We ran HSE on Ga$_{23}$Zn$_{24}$SbO$_{24}$N$_{24}$ in No. 8 and found that its computed band-gap energy (incl. SOC) is 1.73 eV.
We ran r2SCAN+U on BaSiF$_{6}$ in No. 166 and found that its calculated density is 4.44 g/cc and its energy relative to the most stable decomposition products is -159 meV per atom. Measurements on BaSiF6 (R-3m) find a density of 4.279 g/cm³ (288 K).
When Sc35IrSb18P18 in P3m1 is calculated with r²SCAN, the net spin moment is 0.00 μB/atom.
We ran r²SCAN on tetragonal Ru$_{2}$Sr$_{3}$O$_{7}$ and found that its Wulff shape elongation is 1, its equilibrium morphology flatness is 1.36, its percentage of total facet area from the dominant form in the equilibrium morphology is 39.6 %, its surface energy weighted by Wulff facet area fractions is 0.98 J m-2, its formation energy ΔE$_{f}$ for a 5 nm crystallite is -2.117 eV/atom and its degree of sphericity of the equilibrium crystal habit is 0.88.
When the BiGa$_{3}$N$_{20}$O$_{56}$ (1 2 1) surface in No. 82 is calculated with r2SCAN+rVV10 (remark: may be polar), the surface energy γ is 0.26 J m-2.
We ran r²SCAN on SrBa$_{2}$TeO$_{6}$ in No. 148 and found that its calculated density is 6.12 g/cc, its energy relative to the most stable decomposition products is -45 meV per atom and its cohesive energy per atom is 5.08 eV/atom.
We ran r²SCAN on Pd$_{2}$AgF$_{5}$ in No. 12 and found that its calculated density is 6.03 g/cc, its energy relative to the most stable decomposition products is 56 meV per atom and its cohesive energy per atom is 3.24 eV/atom.
We ran r²SCAN on the (10-4) surface of Zr6Co2N in P21/c and found that its adsorption energy E$_{ads}$ of H at the r2SCAN level is -1.388 eV.
When FeCd$_{12}$Hg$_{11}$O$_{24}$ in No. 12 is calculated with r²SCAN, the formation energy is -0.87 eV/atom.
We ran a fit to the RPA's screening (on r2SCAN's bands) on Ga$_{3}$Sr$_{3}$N$_{5}$ in No. 2 and found that its inverse range of the dielectric screening is 1.34 Å⁻¹.
We ran DFT-LDA on AlCrNb in No. 38 and found that its net spin moment is 0.00 μB/atom.
When the (001) surface of TaSiAs in P4/nmm is calculated with r2SCAN+rVV10, the surface energy γ is 1.21 J m-2.